First-principles data

formula; system; method; remark; core-level Zr 3d5/2 binding-energy shift (relative to the substrate's own line) [eV]
clean monoclinic ZrO₂(1̄11) surface; "surface Zr atom (bonded to 6 O, and to I of the adsorbate; 1.3 Å below the adsorbate-free surface's top heavy atom) beside reacted HI (split into I (on Zr) and H (on O)), at a coverage of 0.75/nm²"; HSE06 ΔSCF on r2SCAN+rVV10 geometries; "its lab check passed, but had no case like this; other products may be lower; less sure for a transition metal in a compound"; -0.06